Computed values

B3LYP-D4/C-PCM with no outer waters gives [Ru(H$_2$PO$_4$)$_2$(OH)(H$_2$O)$_3$](aq) (octahedral, doublet, ligand bound by 2 phosphoryl O, protonated at phosphoryl O ×4; ligand, in any protonation state: phosphate) a minimum bond length between Ru and the ligand's phosphoryl O of 2.055 Å, a longest bond length from Ru to the ligand's phosphoryl O of 2.123 Å, a Ru–OH bond length of 1.931 Å, a shortest Ru–O$_w$ bond distance of 2.088 Å and a maximum Ru–O(water) bond length of 2.114 Å.